With r2SCAN+rVV10, we obtain for a single Co adatom on Cu(100) with Bi in a quarter of its top layer (remark: the adatom is metastable, as it's lower once it enters or rearranges the surface; the added element's arrangement is assumed) an energy change on exchange with a surface atom of -1.266 eV.
Calculations on an O atom (bonded to 1 Ga and 3 Zn; 3.66 Å from the defect) at an O vacancy with one H 4.2 Å away (charge -1; as H on metal; the missing O was bonded to 2 In, 1 Ga and 1 Zn; the metals nearest to the vacant site are In at 1.6 Å, In at 2.0 Å, Zn at 2.2 Å, Ga at 3.3 Å and Ga at 3.4 Å) in InGaZnO4 in the amorphous phase with DFT-r2SCAN (remark: not checked against measurements; a learned potential made the glass; metals trap two of the electrons, and in HSE06 such forms are almost never as stable as charge +1; without the cell's charged background, about 0.2 eV higher per unit of positive charge; with the core hole its sign may differ) yield an initial-state O 1s binding-energy shift (relative to its element's mean in the defect-free film) of 0.14 eV and an initial-state O 1s binding-energy shift (relative to the same atom without the defect) of -0.32 eV.
With HSE06 on r2SCAN geometries, we obtain for an extra Ag atom in amorphous SiO2 of ordinary density, built by bond switching (charge +2, Fermi level at mid-gap, mean over cells' lowest sites) (remark: not checked against measurements; the glass is a bond-switching model; an electronic state is unsure) a solution energy (against a free Ag atom) of 3.58 eV.
With PBEsol on rescaled r2SCAN geometries, we obtain for a suspended (100)-oriented film, 0.88 nm in thickness, of cubic tantalum nitride in Fm-3m (number of atomic layers N = 4) (remark: not checked against measurements) an excess energy over the bulk crystal (0 K) of 0.175 eV/atom and an excess energy per nominal surface area (0 K) of 1.17 J/m².
Calculations on the W_i defect in triclinic ordered GeSe0.75S0.25 in P-1 (ordered alloy) with r2SCAN+rVV10 with HSE06 band edges (remark: a lower state may be missing; spin-orbit coupling matters here, and is left out; less sure for a partly filled d or f shell; a charge may not be stable) yield a transition level above valence band (+4/+3) of 0.18 eV, a transition level below conduction band (+4/+3) of 1.28 eV, a transition level above valence band (+3/+2) of 0.37 eV, a transition level below conduction band (+3/+2) of 1.08 eV, a transition level above valence band (+2/+1) of 0.52 eV and a transition level below conduction band (+2/+1) of 0.93 eV.
Calculations on the Mo_Ge defect in rutile germanium dioxide in P4_2/mnm (μ_tot(q = 0) = 2 μB, μ_tot(q = -1) = 3 μB) with DD-r2SCAN + one-dimensional multiphonon theory with HSE06 coupling (remark: other routes probably dominate; such values missed their lab check badly, and real capture can be far faster) yield a direct multiphonon capture cross-section at 300 K (electron capture at charge 0) of 1.1e-22 cm².
Calculations on an O vacancy with added H near the interface of orthorhombic HfO2(100) on amorphous SiO2 (0.7 Å deep in the o-phase HfO2, relative to interface 1) with DFT-HSE06 (remark: one site in one model; a metastable level; this method missed its lab check) yield a transition level above valence band of orthorhombic HfO2 (+1/0) of 5.62 eV and a transition level above valence band of orthorhombic HfO2 (0/-1) of 5.49 eV.
Calculations on N2O/monolayer WSe2, freestanding (coverage 0.66 × 10¹⁴ cm⁻², molecular state) with HSE06-D3//r2SCAN+rVV10 (remark: not checked against measurements) yield an adsorption energy (negative if bound) of -0.23 eV.
With r2SCAN+rVV10, we obtain for a Ge dangling bond (backed by three O) near the interface of GeO2 on Ge(001) (3.7 Å into the amorphous GeO2 from interface 2, total charge 0, reaction: Ge-H + NH3 → Ge-NH2 + H2) (remark: one path at one site in one model; the bonds that change differ from those named; not checked against measurements) an energy of the initial state relative to the neutral passivated site alone and NH3 in the gas of -0.18 eV.
Calculations on the aqueous equilibrium [Ti(H2O)6]³⁺ + C5H7O2⁻ ⇌ [Ti(C5H7O2)(H2O)4]²⁺ + 2 H2O (ligand, in any protonation state: acetylacetonate) with r2SCAN-D4/SMD//B3LYP-D4 with no outer waters (remark: the same calculation in ωB97M-V/SMD missed its lab check; the method's mean absolute error on like measurements is 10.1 log units) yield a log10 of the binding constant at 25 °C of 28.2.
With harmonic transition-state theory on r2SCAN+rVV10//rev-vdW-DF2, we obtain for the reaction SiH2CH3* → CH3* + SiH2* on Ni/Si-terminated NiSi(010) (axes b < a < c) (remark: the same calculation in rev-vdW-DF2 missed its lab check on barriers; a bond is so stretched that an adsorbate may be little more than its pieces) a log10 of the forward rate constant in s⁻¹ (200 °C) of 3.7, a log10 of the forward rate constant in s⁻¹ (300 °C) of 5.3 and a log10 of the forward rate constant in s⁻¹ (400 °C) of 6.4.
Calculations on La_Hf–Ti_Hf in ordered Hf0.5Zr0.5O2 in Pc (polar orthorhombic phase, Hf and Zr in alternate (001) planes, charge 0, spin 1/2, about C1 symmetry, nucleus: Zr with 7 O at 2.03 to 2.24 Å, 3.21 Å from the atom with the most spin) with PBEsol on HSE06 geometries (remark: hardly checked against measurements for such a metal; a lower, rearranged state exists; the isotropic part is numerically unsure by about 3 MHz; the isotropic part lacks core polarization) yield an isotropic ⁹¹Zr hyperfine coupling a of 3.15 MHz.